First-principles data

We ran HSE06 + spin-orbit coupling on holes in Sr3TeSe2 [P-3m1] and found that its 900 K Seebeck coefficient when doped to 1e+18 carriers per cubic centimeter is 594 μV K⁻¹, its 900 K Seebeck coefficient when doped to 1e+19 carriers per cubic centimeter is 397 μV K⁻¹, its 900 K Seebeck coefficient when doped to 1e+20 carriers per cubic centimeter is 211 μV K⁻¹ and its 900 K Seebeck coefficient when doped to 1e+21 carriers per cubic centimeter is 84 μV K⁻¹.
When electrons in the conduction band of Li8SiO6 [P6_3cm, hexagonal] is calculated with r²SCAN + spin-orbit coupling, the 900 K Seebeck coefficient when doped to 1e+18 carriers per cubic centimeter is -582 μV K⁻¹, the 900 K Seebeck coefficient when doped to 1e+19 carriers per cubic centimeter is -385 μV K⁻¹, the 900 K Seebeck coefficient when doped to 1e+20 carriers per cubic centimeter is -198 μV K⁻¹ and the 900 K Seebeck coefficient when doped to 1e+21 carriers per cubic centimeter is -58 μV K⁻¹.